- Mg4ZnGa (P4/mmm), (110) surface, 9.2 Å film: r2SCAN meta-GGA work function 3.9 eV
- CaSb2F12, neutral V_F (site 5 of 6) in a sheet, periodic cell with 30 atoms: DFT-LDA (remark: doubtful) ionization energy 7.9 eV
- ZrTi2NiSi4 (Pm, No. 6), Hf_Zr, 1 of 4 replaced: r2SCAN+rVV10 DOS within ~0.4 eV of E_F 0.537 states/eV per atom
- Sr2Ag2Ga (C2/c, No. 15), (1 0 0)-oriented surface, 20.0 Å slab: r2SCAN meta-GGA DOS within ~0.2 eV of E_F 0.558 states/eV per atom
- Mo2V2S3Te5 (P3m1), neutral S vacancy (site 2 of 3), 36-atom cell: r2SCAN+rVV10 mean radial displacement of the defect's first coordination shell (positive outward) 0.582 Å, largest displacement of a host atom 1.966 Å
- ZrAuGaSn (Pmmm): r2SCAN meta-GGA DOS within ~0.4 eV of E_F 0.417 states/eV per atom
- MnPd9Au2 (P4/mmm, No. 123), Zn_Au, 1 of 4 replaced: DFT (PBEsol) (remark: doubtful) net μ_spin per cell 9.577 μB
- Nb3W4 (R-3m, No. 166), (10-11)-oriented surface, 7.7 Å slab: DFT (PBEsol) calculated energy gap 0.0 eV
- CdO (P6_3/m, No. 176): r2SCAN meta-GGA unit cell dimension a 8.620 Å, c 3.716 Å, density 5.351 g cm⁻³, average distance from each atom to its closest neighbor 2.134 Å, minimum distance between any two atoms 2.134 Å [lab value: CdO (Fm-3m): density = 8.15 g/cm³ (293 K, crystalline)]
- V5Mo3 (P4/mmm), (110) surface, 6.4 Å film: DFT (PBEsol) surface energy 2.9 J m-2
- Rh3Se8 (R-3, No. 148): vdW-DF-cx DOS within ~0.4 eV of E_F 0.320 states/eV per atom
- BaIn4Ga3 (P4/mmm, No. 123): DFT (PBEsol) DOS within ~0.4 eV of E_F 0.335 states/eV per atom